First-principles data

AlB3N4 [P3m1], +2% biaxial strain in the (11-20) plane / GFN1-xTB (tight binding) / directional harmonic mean hole mass ⟨1/m_h*⟩⁻¹: 2.322 m_e / strain energy per atom: 11.13 meV/atom / average in-plane stress (tensile positive): 11.85 GPa
Mg5ZnSe6 [R3, #146] / LDA / directional harmonic mean hole mass ⟨1/m_h*⟩⁻¹: 0.419 m_e
Ta3SbO10 [Pm, #6], under uniaxial strain of +0.8% in the [100] direction / PBEsol (remark: doubtful) / directional harmonic mean hole mass ⟨1/m_h*⟩⁻¹: 4.670 m_e
Sr2ZrTiO6 [I4/m, #87], under +3.6% shear between [100] and [001] / PBEsol (remark: doubtful) / directional harmonic mean hole mass ⟨1/m_h*⟩⁻¹: 2.095 m_e